DFT results

When ordered Sr₃BiAs₀.₅P₀.₅ [P2₁/c] is calculated with r²SCAN+rVV10 shifted to the HSE06 gap, the refractive index extrapolated to infinite wavelength is 2.89, the high-frequency dielectric constant ε∞ is 8.33, the refractive index at 589 nm is 3.89, the zero-frequency electronic birefringence Δn(0) is 0.080, the optical anisotropy Δn (589 nm) is 0.186 and the photon energy hν at the 1 per micron onset of direct absorption is 1.27 eV. When Cs₄P₂Se₆·4H₂O [Pnnm] is calculated with DFT-r2SCAN, the me* is 0.67 m_e. We ran r²SCAN+rVV10 shifted to the HSE06 gap on Ba4HfAs4 [P42/nmc] and found that its refractive index extrapolated to infinite wavelength is 2.82, its high-frequency dielectric constant ε∞ is 7.97, its refractive index at 589 nm is 3.49, its zero-frequency electronic birefringence Δn(0) is 0.063, its optical anisotropy Δn (589 nm) is 0.115 and its photon energy hν at the 1 per micron onset of direct absorption is 1.58 eV. We ran DFT-r2SCAN on Rb2Be3Se4 [Ibam] and found that its volume per atom is 23.0 Å³ per atom. We ran DFT-HSE06 on K₃EuV₂O₈ [P2₁/m] and found that its calculated VBM–CBM gap is 3.22 eV. When Rh4In3Sn [I4/mmm] is calculated with DFT-r2SCAN, the electric field gradient Vzz at Rh is 1.71 ×10²¹ V/m², the quadrupole asymmetry parameter for rhodium is 0.89, the electric field gradient Vzz at Sn is -3.59 ×10²¹ V/m² and the quadrupole asymmetry parameter for tin is 0.00. We ran r²SCAN shifted to the HSE06 gap on NdZnAsO [P4/nmm] (remark: 4f levels left out) and found that its calculated absorption edge offset above Eg is 1.22 eV, its photon energy hν at the 10 per micron onset of direct absorption is 3.24 eV, its α_dir(589 nm) is 0.050 per μm and its ideal PCE at 0.5 μm absorber thickness (direct transitions only) is 4.6 %. We ran DFT-r2SCAN on CaZnOSe [Cmc2₁] and found that its Zn 3d electron count per atom (filled states) is 9.9, its band center ε_3d − E_VBM of occupied Zn states is -5.75 eV, its O 2p electron count per atom (filled states) is 5.4, its band center ε_2p − E_VBM of occupied O states is -2.74 eV, its Se 4p electron count per atom (filled states) is 5.3 and its band center ε_4p − E_VBM of occupied Se states is -1.84 eV. When Ba₆SeS₃Br₂ [C2/m] is calculated with r²SCAN+rVV10, the average Bader volume per Ba atom is 29.0 Å3, the average Bader volume per Se atom is 42.9 Å3, the average Bader volume per S atom is 36.6 Å3 and the average Bader volume per Br atom is 39.2 Å3. When Ca₄TcN₅ [I4] is calculated with DFT-r2SCAN, the Tc 4d electron count per atom (filled states) is 4.6, the band center ε_4d − E_VBM of occupied Tc states is -4.21 eV, the N 2p electron count per atom (filled states) is 4.4 and the band center ε_2p − E_VBM of occupied N states is -1.81 eV. When Ti₂Te₂S [P2₁/m] is calculated with DFT-r2SCAN, the volume per atom is 23.5 Å³ per atom. We ran r²SCAN + spin-orbit coupling on HfV2O7 [Pa-3] and found that its spin splitting ΔEVB is 0.00 meV, its linear spin-splitting coefficient for holes is 0.00 eV Å, its conduction-band spin-orbit splitting ΔSO is 0.003 eV, its SOC-induced conduction-band spin splitting is 0.00 meV and its conduction-band spin-splitting constant α is 0.00 eV Å.